First-principles data

titanium chromium silicide (Ti$_{3}$Cr$_{3}$Si$_{5}$) (space group C2/m) | DFT (r2SCAN) | nearest-neighbour Cr–Si distance 2.36 Å | Si–Si nearest-neighbor distance 2.36 Å | Cr–Cr nearest-neighbor distance 2.39 Å | nearest-neighbour Ti–Si distance 2.42 Å
Ta$_{5}$W$_{4}$Cu intermetallic (space group P4/mmm) | DFT (r2SCAN) | nearest-neighbour Ta–Cu distance 2.73 Å | nearest-neighbour Ta–W distance 2.75 Å
Lu5Pd2Sb (space group I4/mcm) | DFT (r2SCAN) | nearest-neighbour Lu–Pd distance 2.92 Å | nearest-neighbour Lu–Sb distance 3.18 Å
InTaSe2 (space group P-6m2) | DFT (r2SCAN) | nearest-neighbour Ta–Se distance 2.60 Å | nearest-neighbour In–Se distance 3.38 Å
InCmSe$_{2}$ (space group R$\bar{3}$m) | r²SCAN+rVV10 | Cm–Se nearest-neighbor distance 2.92 Å | nearest-neighbour In–Se distance 3.27 Å
rubidium potassium lithium bromide (Rb$_{4}$K$_{3}$LiBr$_{8}$) (space group R$\bar{3}$m) | r²SCAN+rVV10 | nearest-neighbour Li–Br distance 3.04 Å | nearest-neighbour K–Br distance 3.23 Å | nearest-neighbour Rb–Br distance 3.35 Å
tin molybdenum telluride (SnMo$_{6}$Te$_{6}$) (space group C2/m) | r²SCAN+rVV10 | Mo–Mo nearest-neighbor distance 2.62 Å | nearest-neighbour Mo–Te distance 2.80 Å | nearest-neighbour Sn–Te distance 3.10 Å
HfPd6V (space group P63/mmc) | DFT (r2SCAN) | Pd–Pd nearest-neighbor distance 2.76 Å | nearest-neighbour V–Pd distance 2.77 Å | nearest-neighbour Hf–Pd distance 2.78 Å
holmium cobalt boride (Ho$_{2}$Co$_{7}$B$_{3}$) (space group P6/mmm) | DFT (r2SCAN) | nearest-neighbour Co–B distance 2.04 Å | Co–Co nearest-neighbor distance 2.41 Å | nearest-neighbour Ho–Co distance 2.86 Å
monoclinic BaBiO$_{3}$ (space group C2/m) | DFT (r2SCAN) | nearest-neighbour Bi–O distance 2.13 Å | nearest-neighbour Ba–O distance 2.70 Å
Ba$_{3}$InBi intermetallic (space group C2/m) | r²SCAN+rVV10 | In–In nearest-neighbor distance 2.96 Å | nearest-neighbour Ba–Bi distance 3.56 Å
Li5Mn5O12 (space group C2/m) | r²SCAN+U | nearest-neighbour Mn–O distance 1.89 Å | nearest-neighbour Li–O distance 1.92 Å